{"compound": "Zr3Y4O12", "space_group": "P-1", "system": "small electron polaron", "method": "r2SCAN meta-GGA", "energy gain upon self-trapping [eV]": 0.49, "level position below the CBM [eV]": 1.52, "structural distortion energy ΔE_dist [eV]": 1.03}
{"compound": "Er2Si2O7", "space_group": "C2/m", "system": "(010) slab, outermost layer Er, subsurface 2 O", "method": "r2SCAN meta-GGA", "surface energy σ [J/m²]": 1.5}
{"compound": "Ni5Sr6O15", "space_group": "R32", "system": "(10-11) slab, outermost layer O, subsurface SrO and, on the other side, outermost layer O, subsurface SrNi", "method": "r2SCAN+U", "average surface energy [J/m²]": 1.08, "E_CBM − ESS (lowest unoccupied surface state) [eV]": 0.21, "directionally averaged mean tensile surface stress f [N/m]": 0.7}
{"compound": "(Bi0.104Sb0.896)2S3", "space_group": "Pnma", "system": "random-alloy phase", "method": "r2SCAN+rVV10", "average Bi–S bond length [Å]": 2.73, "average Sb–S bond length [Å]": 2.64}